Formula, Case, Method, Remark, ΔE_FS vs. DB⁰ + HF(g) [eV]
triply O-backbonded Ge dangling bond near the interface of nitrogen-incorporated GeO₂ on Ge(001), "5.1 Å into the amorphous GeO2 from interface 1, total charge 0, reaction: Ge• + HF → Ge-F + H", HISS, "one path at one site in one model; the released atom ends up bonded, not free; an end point may not be fully relaxed; the path dips below its end; not checked against measurements", -0.33
"a Si dangling bond (backed by one Ge, one O and one Si) near the interface of HfO2/SiO2 on Si0.5Ge0.5(001) strained to Si", "0.4 Å into the Si0.5Ge0.5 from interface 4, the lower (001) face of Si0.5Ge0.5 against SiO2, total charge 0, reaction: among the atoms of Si• + HF, a step that breaks Hf-F and forms Si-F", HISS, one path at one site in one model; the products have a lower arrangement; not checked against measurements, -1.19
SiO2 on Si(001) (model 2), "Si dangling bond (backed by three Si, a model of the Pb1 centre) near the interface, 1.1 Å into the Si from interface 2, total charge 0, reaction: Si• + HF → Si-F + H", LC-ωPBE, "one path at one site in one model; the released atom ends up bonded, not free; an end point may not be fully relaxed; the products have a lower arrangement; not checked against measurements", -0.04